## cubic Ga$_{4}$AsN$_{3}$ (P$\bar{4}$3m, no. 215)
PBEsol results
atomic volume: 13.8 A^3/atom

## Zr8Pt2AgAu (I4/mmm), -2.4% biaxial strain in the (100) plane
EAM (force field) results
atomic volume: 20.9 A^3/atom